Computed values

According to HSE06@PBE, GeO₄Sn (Cmmm) (+1.5% axial strain in the [100] direction) has a theoretical smallest direct gap of 2.647 eV.
At the SevenNet-0 (machine-learned potential) level, Al₃BSb₄ (P4̄3m) (-2% axial strain in the [001] direction) shows a volume of 26.6 Å³/atom.
At the DFT (PBE) level, GeNi₂Pd₂Si₃ (Pm) (-1.5% axial strain in the [001] direction) shows a longest distance from Ge to its first shell of neighbours of 2.704 Å and a mean transverse strain of 0.579 %.
At the PW91 level, CdHgSe2 (P3m1) shows an elastic constant C44 of 11.47 GPa, a Poisson's ratio (Hill average) of 0.381, a longitudinal speed of sound in a polycrystal of 3.320 km/s, a transverse speed of sound in a polycrystal of 1.458 km/s and an elastic Debye temperature of 158.5 K.
At the DFT (PBEsol) level, As₂B₃InN₂ (R3m) (pressurized to 8 GPa) shows a change in volume of -4.902 %.
According to GFN1-xTB (tight binding), a freestanding sheet of SSe₃W₂ (under an in-plane biaxial strain of -2%) has a lowest optical phonon at the zone centre (negative if imaginary) of 95.49 cm⁻¹.
According to DFT (r2SCAN), MoO₁₂W₃ (I4mm) (-0.8% axial strain in the [001] direction) (remark: doubtful) has a hole mass (harmonic mean over directions) of 1.618 m_e.
According to DFT (PBEsol), chalcopyrite GaLiTe₂ has a hole mass (harmonic mean over directions) of 0.328 m_e.